{"formula": "second transition state in the aqueous cleavage of the Si-N bond of Si(OSi(OH)3)(OH)2-NHSiH3 (a cluster model of nitride with silica on it) by H3PO4", "case": "3 further explicit waters, etchant at 1 mol/L, associative path; at this point: Si-N breaks", "xc": "B3LYP-D4/C-PCM", "Si–N(leaving group) distance [Å]": 2.491, "magnitude of the imaginary frequency ν‡ [cm^-1]": 136}
{"formula": "pair of neutral F and Ru atoms in vacuum", "case": "lowest state found, classical two-body scattering using the repulsive portion of V(R), COM collision energy", "xc": "scalar-relativistic ωB97M-V", "remark": "not checked against measurements", "momentum-transfer cross section at 100 eV [Å²]": 2.71, "momentum-transfer cross section at 300 eV [Å²]": 1.64, "momentum-transfer cross section at 1000 eV [Å²]": 0.860, "momentum-transfer cross section at 3000 eV [Å²]": 0.399}
{"formula": "CH2CH adsorbed on Mo/Si-terminated tetragonal MoSi2(110)", "xc": "rev-vdW-DF2", "remark": "this method missed its lab check", "formation energy referenced to gas-phase CH4 and H2 [eV]": 1.55}
{"formula": "the gas-phase dissociative ionization e⁻ + GaMeBr → GaBr⁺ + CH3 + 2 e⁻", "xc": "ωB97M-V//ωB97X-D3(BJ)", "remark": "not checked against measurements", "thermodynamic energy threshold E_thr at 0 K [eV]": 10.44}